{"compound": "PSiZn", "space_group": "Cm", "method": "r²SCAN+rVV10", "number of electrons in occupied 3d states per Zn atom": 10, "Zn 3d-band center vs. E_F (occupied states) [eV]": -7.87, "number of electrons in occupied 3p states per Si atom": 2.7, "Si 3p-band center vs. E_F (occupied states) [eV]": -4.78, "number of electrons in occupied 3p states per P atom": 4.4, "P 3p-band center vs. E_F (occupied states) [eV]": -3.84}
{"compound": "BiCuPtS₃", "space_group": "P2₁2₁2₁", "method": "r2SCAN meta-GGA", "number of electrons in occupied 6s states per Bi atom": 1.9, "barycentre of the filled part of the Bi 6s band referenced to the valence band edge E_v [eV]": -10.81, "number of electrons in occupied 6p states per Bi atom": 2.3, "number of electrons in occupied 3d states per Cu atom": 9.7, "barycentre of the filled part of the Cu 3d band referenced to the valence band edge E_v [eV]": -2.04, "number of electrons in occupied 5d states per Pt atom": 8.6}
{"compound": "Mn6FeSnN2", "space_group": "P4/mmm", "method": "r2SCAN meta-GGA", "number of electrons in occupied 3d states per Mn atom": 5.6, "Mn 3d-band center vs. E_F (occupied states) [eV]": -2.86, "number of electrons in occupied 3d states per Fe atom": 6.7, "Fe 3d-band center vs. E_F (occupied states) [eV]": -2.41, "number of electrons in occupied 5s states per Sn atom": 1.6, "Sn 5s-band center vs. E_F (occupied states) [eV]": -8.51}
{"compound": "AsFSe₂Sr", "space_group": "P4/nmm", "method": "r²SCAN+rVV10", "number of electrons in occupied 4s states per As atom": 1.9, "barycentre of the filled part of the As 4s band referenced to the valence band edge E_v [eV]": -10.54, "number of electrons in occupied 4p states per As atom": 2.4, "barycentre of the filled part of the As 4p band referenced to the valence band edge E_v [eV]": -3.58, "number of electrons in occupied 4p states per Se atom": 4.6, "barycentre of the filled part of the Se 4p band referenced to the valence band edge E_v [eV]": -2.16}
{"compound": "As₂CaO₇Sr", "space_group": "P1̄", "method": "r2SCAN meta-GGA", "number of electrons in occupied 4s states per As atom": 0.5, "barycentre of the filled part of the As 4s band referenced to the valence band edge E_v [eV]": -7.93, "number of electrons in occupied 4p states per As atom": 1.2, "barycentre of the filled part of the As 4p band referenced to the valence band edge E_v [eV]": -4.20, "number of electrons in occupied 2p states per O atom": 5.1, "barycentre of the filled part of the O 2p band referenced to the valence band edge E_v [eV]": -1.89}
{"compound": "F₆InNb", "space_group": "R3̄m", "method": "r2SCAN meta-GGA", "number of electrons in occupied 2p states per F atom": 5.5, "barycentre of the filled part of the F 2p band referenced to the valence band edge E_v [eV]": -3.29}
{"compound": "SrCu2BS4", "space_group": "I-42m", "method": "r2SCAN meta-GGA", "number of electrons in occupied 3d states per Cu atom": 9.7, "Cu 3d-band center vs. E_F (occupied states) [eV]": -2.28, "number of electrons in occupied 2p states per B atom": 2.3, "number of electrons in occupied 3p states per S atom": 4.8, "S 3p-band center vs. E_F (occupied states) [eV]": -3.49}
{"compound": "Mg₃TiZr₁₂", "space_group": "P4/mmm", "method": "r2SCAN meta-GGA", "number of electrons in occupied 4d states per Zr atom": 3.3, "Zr 4d-band center vs. E_F (occupied states) [eV]": -1.27, "number of electrons in occupied 3d states per Ti atom": 2.7, "Ti 3d-band center vs. E_F (occupied states) [eV]": -1.20}
{"compound": "BaO₄SrZr", "space_group": "I4mm", "method": "r2SCAN meta-GGA", "number of electrons in occupied 5p states per Ba atom": 5.9, "barycentre of the filled part of the Ba 5p band referenced to the valence band edge E_v [eV]": -10.45, "number of electrons in occupied 4d states per Zr atom": 1.9, "barycentre of the filled part of the Zr 4d band referenced to the valence band edge E_v [eV]": -2.69, "number of electrons in occupied 2p states per O atom": 5.2, "barycentre of the filled part of the O 2p band referenced to the valence band edge E_v [eV]": -1.43}
{"compound": "NaPbAcCl6", "space_group": "P42nm", "method": "r²SCAN+rVV10", "number of electrons in occupied 3p states per Cl atom": 5.5, "barycentre of the filled part of the Cl 3p band referenced to the valence band edge E_v [eV]": -1.51}
{"compound": "InPd₁₂Zr₃", "space_group": "P4/mmm", "method": "r2SCAN meta-GGA", "number of electrons in occupied 4d states per Zr atom": 2.8, "Zr 4d-band center vs. E_F (occupied states) [eV]": -3.32, "number of electrons in occupied 4d states per Pd atom": 9.3, "Pd 4d-band center vs. E_F (occupied states) [eV]": -3.21, "number of electrons in occupied 5s states per In atom": 1.2, "In 5s-band center vs. E_F (occupied states) [eV]": -5.76}
{"compound": "Ag₄Ca₂Sr₃", "space_group": "C2/m", "method": "r2SCAN meta-GGA", "number of electrons in occupied 4d states per Ag atom": 9.9, "Ag 4d-band center vs. E_F (occupied states) [eV]": -5.04}
{"compound": "Be₂Lu₃Si₄", "space_group": "C2/m", "method": "r2SCAN meta-GGA", "number of electrons in occupied 5d states per Lu atom": 2.3, "Lu 5d-band center vs. E_F (occupied states) [eV]": -2.92, "number of electrons in occupied 4f states per Lu atom": 14, "Lu 4f-band center vs. E_F (occupied states) [eV]": -4.84, "number of electrons in occupied 3p states per Si atom": 2.8, "Si 3p-band center vs. E_F (occupied states) [eV]": -3.86}
{"compound": "ScV2Ru5B2", "space_group": "Cmmm", "method": "r2SCAN meta-GGA", "number of electrons in occupied 2p states per B atom": 2.5, "B 2p-band center vs. E_F (occupied states) [eV]": -4.23}
{"compound": "barium sulfite (BaSO₃)", "space_group": "Pm", "method": "r2SCAN meta-GGA", "number of electrons in occupied 5p states per Ba atom": 6.0, "barycentre of the filled part of the Ba 5p band referenced to the valence band edge E_v [eV]": -11.08, "number of electrons in occupied 3p states per S atom": 2.1, "barycentre of the filled part of the S 3p band referenced to the valence band edge E_v [eV]": -5.19, "number of electrons in occupied 2p states per O atom": 5.0, "barycentre of the filled part of the O 2p band referenced to the valence band edge E_v [eV]": -3.31}
{"compound": "BeCaO₆Si₂", "space_group": "C2/c", "method": "r2SCAN meta-GGA", "number of electrons in occupied 3p states per Si atom": 0.9, "barycentre of the filled part of the Si 3p band referenced to the valence band edge E_v [eV]": -4.31, "number of electrons in occupied 2p states per O atom": 5.2, "barycentre of the filled part of the O 2p band referenced to the valence band edge E_v [eV]": -2.48}